Simulation summary

## bulk ZnO (P63mc) in which bismuth occupies 6.25% of the zinc positions (impurity density 2.6×10²¹ cm⁻³), periodic array of neutral dopants, at the undoped r2SCAN lattice, no spin-orbit coupling
DFT-r2SCAN results
remark: not checked against measurements; one dopant per cell can't show mixed charge states
number of conduction electrons per impurity atom: 1

## tetragonal SrTiO3(001) with TiO2 termination, initially bare, after uptake of 5.0 HCl/nm², removal of one surface atom as H2O(g), 1.21 nm² cell
rev-vdW-DF2//r2SCAN+rVV10 results
remark: not checked against measurements; a rebuilt layer, which a real surface needn't reach; an upper bound
lowest removal energy found among the sites, with any ligands supplied by the surface: 1.21 eV

## gaseous Ni(OH)(hfac), name: (hexafluoroacetylacetonato)(hydroxo)nickel
ωB97M-V//ωB97X-D3(BJ) results
remark: the singlet is spin-contaminated, so the true gap is probably about twice this
electronic energy of the singlet state with respect to the triplet state: 0.45 eV

## amorphous oxide of Ga and Zn in the atomic ratio 2:1, O atom (bonded to 3 Ga; 2.96 Å from the defect) at interstitial H (charge -1; as a hydroxyl; nearest metals Ga at 2.4 Å, Zn at 2.5 Å, Zn at 2.7 Å, Ga at 3.2 Å and Ga at 3.2 Å)
LAK on r2SCAN geometries results
remark: such values missed their lab check; a learned potential made the glass; metals trap two of the electrons
¹⁷O C_Q: 5.32 MHz

## amorphous oxide of Ga and Zn in the atomic ratio 1:1, O atom (of a hydroxyl; neighbours Ga at 1.89 Å (which has 4 O), Ga at 2.15 Å (5 O); H at 0.999 Å; 1.0 Å from the defect) at interstitial H (charge +1; as a hydroxyl; nearest metals Ga at 2.4 Å, Zn at 2.6 Å, Zn at 2.6 Å, Ga at 2.6 Å and Zn at 2.7 Å)
DFT-r2SCAN results
remark: not checked against measurements; a learned potential made the glass; without the cell's charged background, about 0.2 eV higher per unit of positive charge; with the core hole its sign may differ
initial-state chemical shift of the O 1s binding energy from its mean in the defect-free film: 0.71 eV
change in the atom's initial-state O 1s binding energy on introducing the defect: 1.40 eV

## proton bound to O at the head-to-tail 90° domain wall on (101) in tetragonal PbTiO3, charge +1, defect at (0, 0.5, 0.5) of the non-polar parent's cell, one defect per 89 Å² of wall
r2SCAN on r2SCAN+rVV10 geometries results
remark: not checked against measurements; the periodic cell distorts the wall's potential step; uncorrected for its images' field, which can attract the wall
domain-wall binding energy of the defect (positive = bound): 0.085 eV
absolute value of the defect energy difference between the two domains: 0.030 eV

## Al(CH3)2Cl* → Al(CH3)2* + Cl* on Al/Sc-terminated Al3Sc(111) with 2.5 acac per nm², 2.03 nm² cell, acac: acetylacetonate
rev-vdW-DF2 results
remark: the barrier may be too high, as the path starts above the reactants' lowest state
Al–Cl distance in the transition state, breaking bond: 3.50 Å
ν_imag of the transition state (magnitude, slab frozen): 18 1/cm
transition-state net Bader charge of the adsorbate: -1.15 e
zero-point energy correction to the forward activation energy: -0.01 eV

## amorphous In2O3, O atom (bonded to 4 In; 3.01 Å from the defect) (the higher in shift of 2 such) at an O vacancy holding one H (charge +1; as H on metal; the missing O was bonded to 4 In; nearest metals In at 2.3 Å, In at 2.4 Å, In at 2.5 Å, In at 2.5 Å and In at 3.0 Å)
DFT-r2SCAN results
remark: not checked against measurements; a learned potential made the glass; without the cell's charged background, about 0.2 eV higher per unit of positive charge; with the core hole its sign may differ
initial-state chemical shift of the O 1s binding energy from its mean in the defect-free film: 0.39 eV
change in the atom's initial-state O 1s binding energy on introducing the defect: -0.06 eV

## amorphous SiCN:H with a hydrogen content of 21 at.% (simulation cell Si46N32C26H28), reaction Si-N + HCl → Si-Cl + H-N of one molecule with one Si-N bond, at the bond with the lowest transition state found
rev-vdW-DF2 on r2SCAN+rVV10 geometries results
remark: barely checked against measurements; the glass is a bond-switching model; this glass's gap and easiest reactions may be those of defects; probably about 0.2 eV too low, to judge by coupled cluster on molecules; the molecule may have easier ways to react; the attacked bond doesn't fully break
ΔE‡ relative to the molecule's lowest minimum beside the bond: 0.20 eV

## a-InGaZnO4 model prepared by cooling at 3 K/ps, O atom (bonded to 3 Ga; 3.56 Å from the defect) at an O vacancy with one H 3.7 Å away (charge -1; as H on metal; the missing O was bonded to 1 In, 1 Ga and 2 Zn; the metals nearest to the vacant site are Ga at 1.2 Å, Ga at 1.7 Å, Ga at 2.8 Å, Zn at 3.0 Å and In at 3.3 Å)
DFT-r2SCAN results
remark: such values missed their lab check; a learned potential made the glass; it may ionize in a larger cell; metals trap two of the electrons, and in HSE06 such forms are almost never as stable as charge +1
¹⁷O C_Q: 3.69 MHz
quadrupolar asymmetry: 0.84

## atomic I adsorbed on Ru(0001) precovered with 2.9 CH2CHCH2 per nm², 1.02 nm² cell
rev-vdW-DF2 results
remark: this method missed its lab check on clean surfaces
binding energy to the surface (negative if bound): -3.65 eV
change in adsorbate binding energy from the clean surface (positive = weakened, negative = strengthened): 0.05 eV

## zinc blende GeSi, Li(Ge) defect
DFT-HSE06 results
remark: not converged with the cell's size; may be too deep; a charge may not be stable
(0/-) CTL above the VBM: 0.49 eV
(0/-) CTL below the CBM: 0.61 eV

## vacancy of Pt beside an adatom of H in free-standing monolayer 1T-PtSe2
dielectric-dependent range-separated hybrid r2SCAN results
remark: depends on the cell's size; the same atoms are lower as another defect; such values missed their lab check
(0/-) CTL above the VBM: 1.74 eV
(0/-) CTL below the CBM: 0.74 eV
ε(0/-1) vs. vacuum: -4.71 eV

## amorphous In-Ga-Zn-O (In:Ga:Zn = 3:1:1), O atom (bonded to 4 In; 2.76 Å from the defect) at an O vacancy holding one H (charge -1; as H on metal; the missing O was bonded to 4 In; nearest metals In at 2.1 Å, In at 2.1 Å, In at 2.5 Å, In at 2.6 Å and In at 2.8 Å)
HSE06 on r2SCAN geometries results
remark: such values missed their lab check; a learned potential made the glass; it may ionize in a larger cell; metals trap two of the electrons, and in HSE06 such forms are almost never as stable as charge +1
¹⁷O C_Q: -3.03 MHz

## protolytic cleavage of a ligand from Al(CH3)2Cl by HN(CH3)2 yielding Al(N(CH3)2)(CH3)Cl and CH4 in the gas phase
ωB97X-D3(BJ) results
R_Al–C (reacting bond in reactant 1): 1.94 Å
Mayer bond order (MBO) of the reactive Al–C bond in the first reactant: 1.10
Hirshfeld charge of Al in the first reactant: 0.58 e
r(H-N) for the reacting bond of reactant 2: 1.01 Å
Mayer's bond order for the reacting hydrogen-nitrogen bond in the second-listed reactant: 0.98

## reaction MoH2(Cp)* → MoH2* + (Cp)* on Mo/Si-terminated tetragonal MoSi2(110)
r2SCAN+rVV10//rev-vdW-DF2 results
remark: the same calculation in rev-vdW-DF2 missed its lab check
transition-state energy relative to the adsorbed reactant: 2.13 eV

## amorphous In-Ga-Zn-O (In:Ga:Zn = 1:4:1), Ga atom (bonded to 5 O; 2.83 Å from the defect) at interstitial H (charge +1; as a hydroxyl; nearest metals Ga at 2.5 Å, Ga at 2.5 Å, Ga at 2.8 Å, Ga at 2.8 Å and In at 3.0 Å)
LAK on r2SCAN geometries results
remark: such values missed their lab check; a learned potential made the glass
⁷¹Ga quadrupole coupling constant (C_Q): 16.1 MHz

## H2O2 + Si(OH)3(SiH2F) reaction yielding H2O + Si(OH)3(OSiH2F) in water, undissociated molecules at 1 mol/L in pure water, no explicit solvent
DLPNO-CCSD(T)/CBS//B3LYP-D4 plus ωB97M-V/SMD solvation results
remark: checked against only a few measurements
ΔrG(25 °C): -593.9 kJ mol⁻¹

## a-Al2O3/a-InGa3Zn2O8 stack, added N atom (bonded to 1 O at 1.22 Å, 1 Zn at 2.00 Å and 1 Ga at 2.17 Å; 0.7 Å into the amorphous InGa3Zn2O8 from the interface) at N on O's site with added H (charge +4; spin moment 2 μB; 0.4 Å into the amorphous InGa3Zn2O8 from the interface) in a stack
DFT-HSE06 results
remark: one small model of the interface; includes a wider rearrangement of the stack; an unsure alignment
IAO partial charge on N in the ground state: -0.34 e

## monoclinic hafnium dioxide, Zr(Hf)–Cu(i) center, charge +2, spin 1/2, about C1 symmetry, nucleus: O with 1 Cu at 1.90 Å and 3 Hf at 2.14 to 2.20 Å, 1.9 Å from the atom with the most spin, the higher in isotropic coupling's size of 2 such
r2SCAN on HSE06 geometries results
remark: in a test radical the isotropic part was over 25% off the all-electron value
¹⁷O Fermi contact term: -36.2 MHz
anisotropic part b of the ¹⁷O hyperfine interaction (A∥ = a_iso + 2b): -18.6 MHz

## additional Ar atom in a-Ti35Si22N43, in one cell, at the most stable site, with nearby atoms N 2.68, N 2.69, Ti 2.69, N 2.74, Ti 2.97, N 3.01, Ti 3.01, Ti 3.03, N 3.04, N 3.05, Ti 3.05, Ti 3.44 Å away, without zero-point energy
DFT-r2SCAN results
remark: not checked against measurements; a most stable site has a host atom moved to another place, and a lower one may have been missed; a learned potential made the glass
ΔE_sol,min per atom (Ar gas reference): 2.93 eV

## β-Ga2O3 (C2/m), Nb on Ga's site, octahedral Ga site, charge +1, 1 unpaired electron
r2SCAN + T-matrix results
remark: not checked against measurements; the defect's scattering is probably a little low; a charged defect's resonance can depend on the cell's size; leaves out scattering by the defect's spin or reorientation
lowest phonon scattering resonance frequency (sharp or broad) from phase-shift analysis: 3.1 THz

## a-Al2O3/a-In3GaZn2O8 stack, In atom (bonded to 5 O at 2.03 to 2.25 Å; 3.2 Å from the defect's centre; 5.1 Å into the amorphous In3GaZn2O8 from the interface) at an O vacancy with added 2 H (charge +4; 2.3 Å into the amorphous In3GaZn2O8 from the interface) in a stack
DFT-HSE06 results
remark: one small model of the interface; includes a wider rearrangement of the stack; an unsure alignment; the passivant doesn't stay bonded at the defect; the defect has rebonded away from its first site
IAO partial charge on In in the ground state: 1.20 e

## reaction Mo((CH3)3CN)2(N(CH3)2)2* → Mo(CH3C(CH2)(CH3)N)((CH3)3CN)(N(CH3)2)2* + H* on Mo(110) precovered with 2.3 (CH3)3CN per nm², 1.75 nm² cell
harmonic transition-state theory on rev-vdW-DF2 results
remark: this method missed its lab check on clean surfaces' barriers; may be too fast, as any rise to the separated fragments isn't counted
log10 k_fwd (s⁻¹) at 200 °C: 7.5
log10 k_fwd (s⁻¹) at 300 °C: 8.6
log10 k_fwd (s⁻¹) at 400 °C: 9.3